crystal & space group & case & method & remark & result \\
\hline
monoclinic BaSrAu4Ag2Zn4 & C2/m, #12 & at 1.5 GPa & PBEsol & - & lowest ω_opt(Γ) (< 0 if imaginary) 37.45 cm-1 \\
monoclinic In2AgZn & Pm, #6 & - & HSE06 & - & theoretical energy band gap 0.00 eV \\
tetragonal AlBP2 & P-4m2, #115 & -1.5% uniaxial strain along [110] & r2SCAN+D3(BJ) & - & energy relative to the unstrained structure 1.581 meV atom⁻¹; uniaxial stress σ (positive in tension) -2.088 GPa \\
Ba4H4AtCl3 & I4mm & - & PET-MAD-S 1.6 (machine-learned potential) & - & compression modulus 16 GPa \\
Bi2Sb4O8Te & P-1 & - & MACE-MPA-0 (machine-learned potential) & - & V/N 22.7 Å3/atom \\
GaAlB2Sb4 & Pmm2 & +2% biaxial strain in the (001) plane & r2SCAN & - & lowest ω_opt(Γ) (< 0 if imaginary) 71.25 cm-1 \\
rhombohedral As3SbSe2Te4 & R3m, #160 & - & HSE06+D3(BJ) & - & E_form -0.03 eV per atom \\
monoclinic Cd6TeS5 & Cm, #8 & - & PET-OMat-S+D3(BJ) (machine-learned potential) & - & V/N 26.0 Å3/atom \\
tetragonal MgY2ZrN4 & I-42m, #121 & - & PBE0 & without LO-TO splitting & highest optical phonon frequency at Γ 690 cm-1 \\
trigonal ZrSn2Se4Te2 & P3m1, #156 & +1.5% biaxial strain in the (0001) plane, other dimensions held & r2SCAN+D3(BJ) & - & mean NN distance 2.775 Å; shortest Se–X distance (X in the first shell) 2.697 Å; maximum distance from Se to its first-shell neighbors 2.754 Å \\
RaS2 & C2/c & -1.6% biaxial strain in the (001) plane & HSE06 & - & cell parameter a 9.347 Å; unit-cell parameter b 4.831 Å; unit cell dimension c 9.437 Å; mass density 5.104 g cm⁻³; mean NN distance 2.484 Å; shortest S–X distance (X in the first shell) 2.105 Å \\
tetragonal GaB2N2P & I-4m2, #119 & on the lattice of AlB2N2P & HSE06 & - & theoretical smallest valence-to-conduction band gap at the same k-point 1.972 eV \\